DFT results

compound & symmetry & theory & mean Bader basin volume (Nb) [Å³] & mean Bader basin volume (Se) [Å³] & mean Bader basin volume (I) [Å³] & mean Bader basin volume (Cl) [Å³] \\
\hline
Nb$_{3}$SeI$_{6}$Cl & No. 156 & r²SCAN+rVV10 & 15.3 & 28.3 & 38.5 & 28.6 \\